Calculated properties

## cadmium telluride, substitutional Ti impurity at the Cd site
r²SCAN+rVV10 results
shortest Ti–Te separation, defect charge +1: 2.73 Å
off-center distance of the Ti dopant, charge state +1: 0.07 Å
shortest Ti–Te separation, defect charge 0: 2.78 Å
off-center distance of the Ti dopant, charge state 0: 0.05 Å

## a-GeSe2, reaction Ge-Se + NH3 → Ge-NH2 + H-Se of one molecule with one Ge-Se bond, one scissile bond of 2.4 Å selected for a low-lying transition state, with 4 Se around the target Ge and 2 Ge around the leaving Se, whose other bond is at 79° to it
r²SCAN+rVV10 results
remark: this method missed its lab check on reaction energies; a learned potential made the glass
ΔG of reaction at 25 °C, 1 bar per gas: 0.57 eV
ΔG of reaction at 400 °C, 1 bar per gas: 1.10 eV
ΔG of reaction at 900 °C, 1 bar per gas: 1.75 eV

## O-covered Pt(111) (0.25 ML, fcc sites, 2×2), C atom (in C9H9O3Ru; bonded to 3 H and C) of the adsorbed product of the step Ru(dmbd)(CO)3 → C9H9O3Ru* + H* (Ru(dmbd)(CO)3 dissociates at a C-H bond of one of the diene's methyls; dmbd = 2,3-dimethylbutadiene), coverage 0.94 × 10¹⁴ cm⁻²
RPBE ΔSCF on r²SCAN+rVV10 geometries results
remark: not checked against measurements; the program warned about the relaxation's electronic state; the product may have lower forms
core-level C 1s binding-energy shift (relative to C bonded to 3 H and C in gaseous Ru(dmbd)(CO)3, after adding the adsorbate-free surface's work function): -1.00 eV

## dissociation of Zn(C2H5)2* into Zn(C2H5)* and C2H5* on the Rh(111) surface precovered with C2H5 at 5.0 nm⁻², slab cell with a surface area of 1.01 nm²
harmonic transition-state theory on rev-vdW-DF2 results
remark: this method missed its lab check on clean surfaces' barriers; the saddle has no imaginary mode on a rigid slab; getting through the layer probably has a higher barrier; the saddle is mainly another motion than the bond's breaking; may be too fast, as any rise to the separated fragments isn't counted
decadic logarithm of the reactive sticking coefficient at 300 °C in the absence of blocking by the layer: -2.3

## an N vacancy near the interface of Al2O3 on GaN(0001), 1.5 Å into the GaN from interface 1, the Ga face, (0001), of GaN against Al2O3
HISS results
remark: one site in one model; the defect moves or rebonds away from this site; includes a wider rearrangement of the stack; a lower state of another sort isn't counted; the same calculation in HSE06 missed its lab check
trap energy ET − EV for the +3/+1 transition, with respect to the GaN valence band: 1.91 eV

## gaseous ZrCl3(NiPr2), name: trichloro(diisopropylamido)zirconium
binary-encounter-Bethe (BEB) theory on G0W0 levels//ωB97X-D3(BJ) results
remark: not checked against measurements
k_ion (Maxwellian electrons, kBT = 2 eV): 6.4e-16 m³/s
k_ion (Maxwellian electrons, kBT = 3 eV): 6e-15 m³/s
k_ion (Maxwellian electrons, kBT = 5 eV): 4.3e-14 m³/s
k_ion (Maxwellian electrons, kBT = 10 eV): 2.3e-13 m³/s

## germanium, complex formed by N on a lattice site and Si on a lattice site, at the measured lattice, charge 0, spin 1/2, about Cs symmetry, nucleus: N with 1 Si at 1.80 Å and 2 Ge at 1.99 to 2.00 Å, part of the defect, 3.02 Å from the atom with the most spin
HSE06 hybrid DFT results
¹⁴N principal hyperfine coupling constant (smallest in magnitude): 36.2 MHz
¹⁴N HFC principal value Aii (second largest in magnitude): 36.4 MHz
¹⁴N HFC tensor principal value of greatest magnitude: 46.6 MHz
part of the ¹⁴N hyperfine constant a_iso due to core-electron spin polarization: -2.94 MHz

## cobalt aluminide (Pm-3m, cubic), free-standing [111] NW (diameter 1.47 nm), 74 atoms per unit cell, composition Al37Co37, T = 300 K, transport along the wire axis
r²SCAN on rescaled PBEsol geometries results
remark: not checked against measurements; functionals differ widely on its moments; the k-mesh may miscount a channel
ballistic Landauer conductance: 10.4 G₀
area-specific ballistic conductance G_bal/A: 0.475 ×10¹⁵ S/m²
ratio of ballistic conductance per cross-sectional area to that of the bulk: 1.25
bulk-normalized conductivity (CRTA, same τ as bulk): 0.877
relative contribution of the majority spin channel to the total ballistic conductance: 52 %

## AgGaP2Se6 monolayer isostructural with monolayer CuInP2S6, optimized after seeding polar displacements
DFT-LDA results
remark: the same calculation in r2SCAN+rVV10 missed its lab check; it has no polar well
z of the mobile cation relative to the layer's middle: 0.001 Å

## O-vacancy defect near the SiO2/Si0.5Ge0.5(001) interface, Si0.5Ge0.5 strain-free, 0.0 Å from interface 1 in a-SiO2, coordinated by 2 Si
TASK results
remark: one site in one model; shallow levels aren't counted
stable charge state for EF from EV to EC in Si0.5Ge0.5: 0.00 e

## bare AlN(10-10), band of the symmetric Si-C stretch of CH3 bonded to Si (mixed with the Al-N stretch of N bonded to three Al and Si; skeletal bend at Al bonded to four N; the higher in wavenumber of 2 such; one mode per cell) at the reacting site after the step SiMe3(NMe2) → SiMe3* + NMe2*, 0.9 nm² per periodic cell
r²SCAN+rVV10 results
remark: the product may have lower forms; less sure, as it couples to atoms that were held
harmonic vibrational wavenumber ν̃: 683 cm-1

## (0001) surface of β-Si3N4 with 6.0 NH2 nm⁻² and 6.0 NH nm⁻², etch step (*N)2(*NH)Si(NH2) + HCl(g) → (*N)2(*NH)SiCl + NH3(g) (HCl replacing NH2), 1.50 nm² slab cell
RPBE//r²SCAN+rVV10 results
remark: r2SCAN+rVV10 missed its lab check on barriers; a higher saddle may lie on the way; the saddle covers only a later part of the step
Ea from the initial state of the path: 1.95 eV
transition state energy with respect to the separated reactants: 1.36 eV
overall barrier including desorption (largest rise from any state to a later one): 1.95 eV